Simulation summary

r2SCAN run on Sc3TlN (Pm-3m, No. 221) finished: resistivity ρ at 300 K = 22 μΩ-cm
r2SCAN run on SrCu2 (P6/mmm, No. 191) finished: theoretical VBM–CBM gap = 0.0 eV
perturbation theory (r2SCAN) run on PdGeS3 (Pmma, No. 51), temperature: 300, bands: hse06, carriers: holes, doping: 19 finished: ion-clamped dielectric constant passed to AMSET = 7.5
r2SCAN+rVV10 run on LuAlN2 (P3m1, No. 156) finished: enthalpy of formation = -1.6 eV atom⁻¹
r2SCAN+rVV10 run on TlAuSe (Cmcm) finished: density ρ = 9.47 g cm⁻³, decomposition energy (negative if stable) = 48 meV per atom, cohesive energy = 3.20 eV atom⁻¹
r2SCAN+D4 run on ArAs2 (P6_3/mmc, No. 194) finished: enthalpy of formation = 0.0 eV atom⁻¹
PBE run on Na3Ag3Sb2 (P-3m1, No. 164) finished: enthalpy of formation = -0.2 eV atom⁻¹
r2SCAN+rVV10 run on LiTcO2F4 (P-421m) finished: density ρ = 3.80 g cm⁻³, decomposition energy (negative if stable) = -30 meV per atom, cohesive energy = 4.46 eV atom⁻¹
r2SCAN+rVV10 run on Hf2In5 (P4/mbm, No. 127) finished: enthalpy of formation = -0.3 eV atom⁻¹
r2SCAN+rVV10, at 0 K, by one route run on stibiotantalite (TaSbO4) finished: spontaneous polarization Ps = 33.0 μC cm⁻²
r2SCAN+rVV10 run on Hg2WO4 (C2/c, No. 15) finished: density ρ = 9.67 g cm⁻³, decomposition energy (negative if stable) = -24 meV per atom, cohesive energy = 4.55 eV atom⁻¹
r2SCAN run on ThPdAl (P-62m, No. 189) finished: phonon-limited resistivity at 300 K along the most conductive direction (r2SCAN) = 29.16 μΩ-cm
r2SCAN+rVV10 run on Ag2CdTeI2 (Imm2, No. 44) finished: m*_DOS,e = 0.16 m0, lightest principal electron mass = 0.16 m0, largest principal value of the conduction-band effective mass tensor = 0.18 m0, interband spacing to the next-higher band at the electron band edge = 2.15 eV, hole DOS mass = 1.29 m0, minimum eigenvalue of the hole effective-mass tensor = 0.45 m0
r2SCAN run on NaAuZn2 (Fm-3m, No. 225) finished: smallest principal plasma frequency ħω_p = 8.14 eV, integrated solar absorptance A_sol of an optically flat surface = 20 %, −ε1/ε2 at 633 nm = 1.14, R at 633 nm = 74 %, daylight transmittance at a film thickness of 10 nm = 26 %
r2SCAN run on LaTiNbO6 (P2_1/c, No. 14) finished: atomic volume = 13 Å³ per atom
HSE06 run on MgIn2Te4 (I-42m) finished: theoretical smallest valence-to-conduction band separation at the same k-point = 1.52 eV
r2SCAN+rVV10 run on cubic antiperovskite Mg3SbN (remark: without LO-TO splitting) finished: top zone-centre optical mode = 465 cm^-1
PBE run on In4AsTe4I (Pmm2, No. 25) finished: enthalpy of formation = -0.3 eV atom⁻¹
r2SCAN run on RuRhAl2 (Fm-3m) finished: enthalpy of formation = -1.0 eV atom⁻¹
r2SCAN run on NiCu2Au (P4/mmm, No. 123) finished: enthalpy of formation = 0.0 eV atom⁻¹
r2SCAN+rVV10 run on BaCrTe2 (Cmcm, No. 63) finished: density ρ = 5.36 g cm⁻³, cohesive energy = 3.89 eV atom⁻¹
r2SCAN run on layered LiRhO2 (R-3m, No. 166) finished: atomic volume = 9 Å³ per atom
anisotropic Eliashberg theory in PBEsol run on PtGaGe (F-43m) finished: superconducting transition temperature from anisotropic Eliashberg theory = 1.4 K
r2SCAN run on CsLi4Cl5 (Amm2) finished: atomic volume = 23 Å³ per atom